DFT results

Calculations on Na2LaCeF8 (space group I-4m2) with r2SCAN+U yield a DOS effective mass md* of the conduction band of 21 m_e, a Nc at 300 K of 2.4e+21 cm⁻³, a separation between the lowest conduction band and the next one of the same spin of 0.02 eV, an opposite-spin CB edge relative to the overall CB minimum of 0.85 eV, a valence band DOS mass of 32 m_e and a valence-band effective DOS at 300 K of 4.4e+21 cm⁻³. Calculations on HfTiCoIr (space group F-43m) with r2SCAN yield a σ_abs/V for a small spherical nanoparticle in water at λ = 400–700 nm of 9.9 μm²/μm³ and a σ_abs/V for a small spherical nanoparticle in water at λ = 700–1350 nm of 6.0 μm²/μm³.